Simulation summary

short-circuited Ni(001)/PbZr₀.₅Ti₀.₅O₃(001)/Ni(001) capacitor with a tetragonal P4mm film, 16 cation planes thick, ending in (Zr,Ti)O2 below and PbO above, ordered alloy, fcc Ni strained to fit the film, single domain
functional: r2SCAN+rVV10
remark: not checked against measurements; an interface reacted
up-polarity energy with respect to down polarity: -0.57 J/m2

shorted capacitor of polar (Pca21) Hf0.5Zr0.5O2 (001) on Ti-ended TiN(111) and under Ta-ended TaN(111), 8 cation planes thick, ordered alloy, rock-salt TiN and rock-salt TaN strained to fit the film, abrupt single-domain model, polarization counted from cubic fluorite
functional: spin-polarized r2SCAN+rVV10 on geometries relaxed without spin
remark: not checked against measurements; an electrode reconstructed
up-polarity energy with respect to down polarity: -0.46 J/m2